freestanding (101)-oriented Hf0.5Zr0.5O2 thin film 4 cation layers thick, cut from the ferroelectric orthorhombic Pca2_1 phase, c as the polar axis, Hf layers alternating with Zr layers, 37 Å² surface cell with 3 H2O added to each side and 1 H⁺ removed from the positive side and placed on the negative side
functional: r2SCAN+rVV10
remark: not checked against measurements
mid-film polar off-centering as a proportion of bulk, measured along the bulk off-centering direction: 107 %
in-plane cation–anion polar displacement magnitude δ_∥ at the film center: 0.219 Å
polar cation shift u_⊥ w.r.t. anions (film center, toward the + face): 0.221 Å

amorphous Al2O3 with a surface OH density of 7.2 nm⁻², C atom (bonded to 2 C and N) of intact adsorbed aniline, at a coverage of 0.90/nm²
functional: r2SCAN on r2SCAN+rVV10 geometries
remark: one small patch, and a learned potential made the glass; the surface is metastable, as it has a lower form
net Bader charge of the carbon atom in the ground state: 0.20 e
Bader charge on C in the core-hole state, including the charge of the hole: -0.87 e
increase in the adsorbate's Bader electron population with the core hole (an overestimate of the charge transfer): 0.09

hafnium mononitride (Fm-3m, cubic), (111) CTB centred on an anion layer
functional: PBEsol on r2SCAN geometries
remark: not checked against measurements
fault energy per unit area: 1056 mJ/m²

Ru(0001)-p(2×2)-O (θ = 1/4, hcp sites), Si atom (bonded to 4 C) of intact adsorbed SiMe4, at a coverage of 0.99/nm²
functional: RPBE ΔSCF on r2SCAN+rVV10 geometries
remark: its lab check passed, but had no case like this; the hole is probably overscreened in this small cell
Si 2p3/2 XPS peak position on a Fermi-referenced binding-energy scale calibrated with one measured line: 100.05 eV

amorphous indium-zinc oxide (2:1 In:Zn), Zn atom (bonded to 4 O at 1.90 to 2.12 Å), defect-free, melt-quenched sample 2
functional: LAK on r2SCAN geometries
remark: such values missed their lab check; a learned potential made the glass
C_Q (e²qQ/h) of ⁶⁷Zn: 21.4 MHz

Pt(111) slab, initially bare, with O surface coverage of 11.2 atoms per square nanometre, reaction 1/2 O2(g) → O(surface), cell area 0.80 nm²
functional: rev-vdW-DF2//r2SCAN+rVV10
remark: r2SCAN+rVV10 missed its lab check; a rebuilt layer, which a real surface needn't reach; r2SCAN+rVV10's magnetism here may be an artefact
mean reaction energy between zero coverage and this coverage: -0.93 eV
mean energy change of the reaction on going from 7.5 nm⁻² to this coverage: -0.71 eV

C–H bond cleavage in chemisorbed CH, leaving C and H adatoms on Mo(321)
functional: r2SCAN+rVV10//rev-vdW-DF2
remark: the same calculation in rev-vdW-DF2 missed its lab check
barrier height from the adsorbed reactant to the transition state: 0.78 eV

gas-phase reaction MoO2(iPr-amd)2 + H2 → MoO2H(iPr-amd) + HiPr-amd, iPr-amd: N,N'-diisopropylacetamidinato
functional: r2SCAN-D4//PBE0-D3(BJ)
remark: not checked against measurements
one-step enthalpic barrier at 298 K, measured from the isolated reactants: 119.2 kJ mol⁻¹

O-loss channel forming InI⁻ in DEA to gaseous InOI
functional: ωB97M-V//ωB97X-D3(BJ)
remark: not checked against measurements
reaction threshold energy from thermochemistry at 0 K: 1.55 eV

CH3N* → CH2N* + H* on Ir(111)
functional: rev-vdW-DF2
remark: this method missed its lab check
barrier height from the adsorbed reactant to the transition state: 1.03 eV

gaseous TiOBr2, name: dibromooxotitanium
functional: r2SCAN-D4//ωB97X-D3(BJ)
remark: not checked against measurements
vertical IP: 10.43 eV
adiabatic IP: 10.15 eV
vertical electron affinity: 2.26 eV
adiabatic electron affinity E_ea: 2.53 eV
vertical detachment energy (VDE) of the anion: 2.74 eV

perovskite BaTiO3, (110) film clamped to the lattice of SrRuO3, space group Amm2
functional: r2SCAN+rVV10
remark: not checked against measurements
total-energy difference (strained minus stress-free cell): 67.9 meV per formula unit
average biaxial stress (+ tensile, − compressive): -8.1 GPa
externally imposed biaxial lattice strain (tension taken as positive): -2.40 %

Si(110), with one H on each top Si atom, O atom (in Cl2HMoO2; bonded to Mo) of reacted MoO2Cl2 (turned into Cl2HMoO2 (with H from the slab, on Si)), coverage 0.80 per nm²
functional: r2SCAN+rVV10
remark: other products may be lower
bond length d(O-Mo): 1.66 Å
vertical distance above the highest heavy atom of the adsorbate-free surface: 3.3 Å

zirconium dodecaboride (Fm-3m, cubic)
functional: optB88-vdW//rev-vdW-DF2
remark: not checked against measurements
heat of formation: -0.23 eV/atom

TiBr4* dissociation to TiBr3* + Br* over Ti-precovered (17.6 nm⁻²), Si-terminated C54-TiSi2(111), A = 1.36 nm²
functional: harmonic transition-state theory on optB88-vdW//rev-vdW-DF2
remark: the same calculation in rev-vdW-DF2 missed its lab check on clean surfaces' barriers; the program warned about an electronic state; it may split as it lands; may be too fast, as any rise to the separated fragments isn't counted
log₁₀ of the forward rate constant k_f (s⁻¹) at 200 °C: 11.6
log₁₀ of the forward rate constant k_f (s⁻¹) at 300 °C: 11.8
log₁₀ of the forward rate constant k_f (s⁻¹) at 400 °C: 11.9

amorphous indium-zinc oxide (1:2 In:Zn), random atom, without defects
functional: r2SCAN ΔSCF
remark: not checked against measurements; a learned potential made the glass
O 1s core-level shift (CLS) from the mean O 1s BE of the defect-free film, maximum across 16 sites: 0.49 eV
1-standard-deviation spread of the O 1s XPS chemical shift over 16 sites: 0.28 eV
relative O 1s binding energy (O mean in the defect-free film set to zero), mean across the 3 sites with 2 In + 2 Zn coordination: -0.01 eV
relative O 1s binding energy (O mean in the defect-free film set to zero), mean across the 3 sites with 3 In + 1 Zn coordination: 0.08 eV
relative O 1s binding energy (O mean in the defect-free film set to zero), mean across the 4 sites with 1 In + 3 Zn coordination: 0.06 eV
mean Zn 2p core-level binding-energy shift over 4 sites (relative to the Zn mean in the defect-free film): 0.24 eV